Q: What does RPBE give for a regular Si-O bond near the interface of SiO2 on relaxed Si0.25Ge0.75(001) (2.1 Å into the amorphous SiO2 from interface 1, total charge 0, reaction: among the atoms of Si-O + H2, a step that breaks Si-O and H-H and forms Si-H and O-H) (remark: one path at one site in one model; not checked against measurements)?
A: The initial-state energy, EIS, with the lone neutral site and H2 in the gas phase as the energy zero is 0.19 eV and the energy of the final state with respect to the neutral site plus free H2 is 2.01 eV.

Q: What does HSE06 give for a regular aluminum–oxygen bond near the interface of amorphous Al2O3 on β-Ga2O3(-201) (1.1 Å into the amorphous Al2O3 from interface 2, total charge 0, reaction: Al-O + H2 → Al-H + H-O) (remark: one path at one site in one model; not checked against measurements)?
A: The initial-state energy, EIS, with the lone neutral site and H2 in the gas phase as the energy zero is 0.46 eV, the transition-state energy relative to the isolated neutral site and gas-phase H2 is 1.59 eV and the energy of the final state with respect to the neutral site plus free H2 is 1.52 eV.